First-principles data

tetragonal RbN4Cl [P-4m2, no. 115] by r2SCAN+rVV10 -> density 1.78 g/cm³, energy above competing phases 60 meV/atom, cohesive energy 4.29 eV/atom
tetragonal NaMg4TlGa2 [I4/mcm, no. 140] by r²SCAN -> density 4.32 g/cm³, energy above competing phases 109 meV/atom, cohesive energy 2.01 eV/atom, states at Fermi level 0.36 per eV per atom